Mo growth on Mo(110) by thermal ALD, half-cycle A: MoO$_{2}$I$_{2}$, half-cycle B: (CH$_{3}$)$_{3}$CNH$_{2}$, doses: 10 Pa for 2 s then 100 Pa for 10 s, with 5 s purges by a mean-field microkinetic model on rev-vdW-DF2 (worse than guessing on published processes) (remark: this model missed its lab check; saturation is unsure, as dense layers rebuild the surface; no growth of Mo, with solid MoO2 favoured; that may be false, as this functional puts deposition too far uphill) => net GPC (Mo, 300 °C) 0.00 atoms/nm²
interstitially incorporated V in amorphous Ir$_{45}$Ta$_{55}$, starting positions at the largest voids, after relaxation, mean over sites by PBEsol on r2SCAN geometries (remark: the same calculation in r2SCAN missed its lab check; a learned potential made the glass; single hops understate the barrier to diffusion) => lowest barrier for a single hop 1.29 eV
amorphous In-Ga-Zn oxide (In:Ga:Zn = 2:1:2), O atom (bonded to 1 In and 2 Ga; 3.64 Å from the defect) at interstitial H (charge +1; as a hydroxyl; nearest metals In at 2.6 Å, Zn at 2.7 Å, In at 2.7 Å, Ga at 2.7 Å and In at 3.0 Å) by r2SCAN meta-GGA (remark: such values missed their lab check; a learned potential made the glass) => electric quadrupole coupling constant C_Q of the O-17 nucleus 5.15 MHz, η$_{Q}$ 0.57
surface step SiH$_{4}$* + F* → SiH$_{3}$* + HF* on Si-terminated tetragonal WSi$_{2}$(112) with 16.9 F per nm² already adsorbed, periodic surface cell of 1.24 square nanometres by harmonic transition-state theory on optB88-vdW//rev-vdW-DF2 (remark: the same calculation in rev-vdW-DF2 missed its lab check on clean surfaces' barriers; the surface itself rearranges; the layer rearranges into a lower form than its reference; the layer has a lower arrangement that the search missed; the layer rearranges into a higher form than its reference, and a lower one may exist; may include a further rebuilding of the surface) => log10 of the site-normalized forward rate constant in s⁻¹ at unit coverages, 200 °C -15.5, log10 of the site-normalized forward rate constant in s⁻¹ at unit coverages, 300 °C -10.9, log10 of the site-normalized forward rate constant in s⁻¹ at unit coverages, 400 °C -7.6
zinc-blende GaAs, platinum dopant on a gallium site, charge -2, spin 1/2, about Cs symmetry, nucleus: As with 4 Ga at 2.45 to 2.47 Å, 6.1 Å from the atom with the most spin, mean of 2 alike by DD-PBE0 on HSE06 geometries (remark: the isotropic part lacks core polarization) => Fermi contact hyperfine constant of ⁷⁵As 46.8 MHz, axial component T of the As-75 hyperfine tensor (A∥ = a$_{iso}$ + 2T) 8.49 MHz
β-Si$_{3}$N$_{4}$, titanium dopant on a silicon site complexed with silicon on the nitrogen site, charge 0, spin 1/2, on the N site with 3 Si at a mean 1.73 Å, about Cs symmetry, nucleus: Si with 4 N at 1.71 to 1.75 Å, 3.62 Å from the atom with the most spin, mean of 2 alike by r2SCAN on HSE06 geometries (remark: the isotropic part lacks core polarization) => isotropic HFCC of ²⁹Si -5.36 MHz, anisotropic ²⁹Si hyperfine constant b (A∥ = a + 2b) -0.49 MHz
polar orthorhombic Hf$_{0.5}$Zr$_{0.5}$O$_{2}$ (space group Pca2_1) with 3.12% of the cations replaced by Ga and 3.12% by P, zero external stress, one Hf$_{15}$Zr$_{15}$GaPO$_{64}$ SQS supercell, one domain, index 1 for the long axis and 3 for the polar axis, pointing along P relative to fluorite by DFT (PBEsol) (remark: not checked against measurements) => piezoelectric stress constant e33 -1.42 C/m2, piezoelectric stress constant e31 -1.95 C/m2, piezoelectric stress constant e32 -1.76 C/m2, piezoelectric stress constant e15 -0.24 C/m2, piezoelectric stress constant e24 0.75 C/m2
ligand redistribution InF$_{3}$(g) + SiH$_{2}$Cl$_{2}$(g) → InHF$_{2}$(g) + SiHCl$_{2}$F(g) by r2SCAN-D4//ωB97X-D3(BJ) (remark: not checked against measurements) => enthalpy barrier at 298 K with respect to the free reactants on the singlet potential energy surface -17.4 kJ mol⁻¹
InGaZnO$_{4}$ (space group P2/m, monoclinic), technetium dopant on a gallium site, Ga and Zn ordered in rows, charge +1, spin 3/2, about Cs symmetry, nucleus: O with 1 Ga at 1.87 Å, 1 Tc at 1.96 Å and 1 Zn at 2.05 Å, 1.96 Å from the atom with the most spin, mean of 2 alike by DD-PBE0 on HSE06 geometries => isotropic ¹⁷O hyperfine constant A$_{iso}$ -16.7 MHz, uniaxial hyperfine constant b of the oxygen-17 nucleus (A∥ = a + 2b) 4.06 MHz, eQV_zz/h at the ¹⁷O nucleus 5.04 MHz, spin-up minus spin-down electron count in the atom's Voronoi cell 0.133 electrons
In substituting for W in amorphous W$_{2}$C, mean value over the sites sampled by r2SCAN meta-GGA (remark: not checked against measurements; a learned potential made the glass; only 1 site gave a value; sites were chosen for an easy hop of the host's atom) => E$_{b}$(solute–V_W), neighbouring pair, positive for attraction -0.43 eV, activation barrier for a jump into an adjacent vacant W site 0.72 eV, ΔE$_{a}$ vs W self-diffusion, vacancy hop (barrier difference − binding) 0.12 eV
4H-SiC (space group P6$_{3}$mc, hexagonal), scandium dopant on a silicon site complexed with a fluorine dopant on a carbon site, 4H polytype, charge -1, spin 1/2, on the hexagonal site of Si and the quasi-cubic site of C, about Cs symmetry, nucleus: C with 4 Si at 1.88 to 1.89 Å, 6.36 Å from the atom with the most spin, mean of 2 alike by HSE06 hybrid DFT => carbon-13 contact hyperfine coupling 12.5 MHz, dipolar part of the ¹³C hyperfine interaction, (A∥ − A$_{iso}$)/2 0.88 MHz, spin-up minus spin-down electron count in the atom's Voronoi cell 0.011 electrons, site-projected net spin of s character (PAW sphere) 0.002 electrons, p-projected spin magnetization within the atom's PAW sphere 0.004 electrons
amorphous In-Ga-Zn oxide (In:Ga:Zn = 3:2:1), O atom (neighbours Ga at 1.84 Å (which has 4 O), Ga at 1.88 Å (4 O), Zn at 2.00 Å (5 O)), defect-free, quenched sample 8, 1 eV broadening, energy scale calibrated to ZnO's measured peak by r2SCAN with half a core hole (remark: such values missed their lab check; a learned potential made the glass) => photon energy at which the O K-edge absorption cross section first reaches 0.25 Mb 532.78 eV, intensity-weighted mean energy of the O K-edge absorption (528–548 eV) 539.19 eV, energy position of peak 1 of 2 in the O K-edge X-ray absorption near-edge structure 535.5 eV, O K-edge absorption peak energy (2nd of 2 peaks) 537.7 eV